Calculated properties

When a C atom (in a molecule with no bond to the surface; bonded to 2 H and 2 C; one of 2 alike) of intact adsorbed Ru(EtCp)2 on a-HfO₂ functionalized with OH at 6.7 groups/nm² (0.84 nm⁻² coverage) is calculated with r²SCAN on r²SCAN+rVV10 geometries (remark: one small patch, and a learned potential made the glass), the ground-state Bader charge of C is 0.08 e, the Bader charge of C with the core hole (hole charge included) is -1.07 e and the number of electrons gained by the adsorbate on core-hole formation from Bader analysis, which overestimates the charge transfer is 0.06.